formula, system, theory, remark, result
fluorine substituting for oxygen in amorphous indium gallium zinc oxide (In:Ga:Zn = 1:4:1), "O site, d(Ga–O) = 1.87, 2.10 Å and d(In–O) = 2.18 Å in the defect-free cell", DFT-HSE06, a learned potential made the glass; not checked against measurements; one site in one model, "Fermi level, counted upwards from the conduction band minimum, at which the ion takes two electrons and parts into a neutral O vacancy and a distant ion (charge +1) 0.96 eV"
Ir(111)-(2×2) with 0.25 ML of O in fcc sites, "O atom (bonded to W) of intact adsorbed WOCl4, surface coverage 0.98 nm⁻²", r²SCAN ΔSCF on r²SCAN+rVV10 geometries, "its lab check passed, but had no case like this; partly dissociated, with a bond stretched by over 18%; at best metastable, as a reacted form is lower; a bond of the surface opens", "O 1s binding energy (referenced to the Fermi level, calibrated to one measured line) 529.82 eV"
gaseous LaMe3, name: trimethyllanthanum, G0W0@ωB97X-D3(BJ)//ωB97X-D3(BJ), not checked against measurements, "binding energy of the occupied level numbered 1 from the HOMO, degenerate sets counted once 8.3 eV; binding energy of the occupied level numbered 2 from the HOMO, degenerate sets counted once 12.7 eV; binding energy of the occupied level numbered 3 from the HOMO, degenerate sets counted once 12.9 eV; binding energy of the occupied level numbered 4 from the HOMO, degenerate sets counted once 20.4 eV; binding energy of the occupied level numbered 5 from the HOMO, degenerate sets counted once 25.2 eV"
a-In–Ga–Zn–O with cation ratio In:Ga:Zn = 3:2:1, "O atom (bonded to 1 Ga and 3 Zn; 2.70 Å from the defect) at interstitial H (charge -1; as a hydroxyl; nearest metals In at 2.4 Å, Zn at 2.4 Å, In at 2.5 Å, Ga at 2.6 Å and In at 3.1 Å)", HSE06 on r²SCAN geometries, "such values missed their lab check; a learned potential made the glass; metals trap two of the electrons, and in HSE06 such forms are almost never as stable as charge +1; the sign means little, as η is near 1", ¹⁷O NMR quadrupolar coupling parameter C_Q 3.97 MHz